DFT results

r²SCAN ΔSCF run on Ga-Zn-O in the amorphous phase (Ga:Zn at. ratio 1:5), O atom (neighbours Zn at 1.93 Å (which has 4 O), Zn at 1.94 Å (4 O), Zn at 1.95 Å (4 O), Zn at 1.97 Å (4 O)), non-defective cell, melt-quench realization 7 (remark: not checked against measurements; a learned potential made the glass) finished: core-level O 1s binding-energy shift (relative to its element's mean in the defect-free film) = -0.01 eV
HSE06 ΔSCF on r²SCAN geometries run on In-Ga-O in the amorphous phase (In:Ga at. ratio 1:5), O atom (of a hydroxyl; neighbours Ga at 1.90 Å (which has 4 O), Ga at 2.06 Å (5 O); H at 0.977 Å; 0.98 Å from the defect) at interstitial H (charge +1; as a hydroxyl; nearest metals Ga at 2.4 Å, Ga at 2.6 Å, Ga at 2.9 Å, Ga at 2.9 Å and In at 3.1 Å) (remark: a learned potential made the glass; includes a lasting rearrangement of the glass; without the cell's charged background, about 0.2 eV higher per unit of positive charge) finished: core-level O 1s binding-energy shift (relative to its element's mean in the defect-free film) = 1.45 eV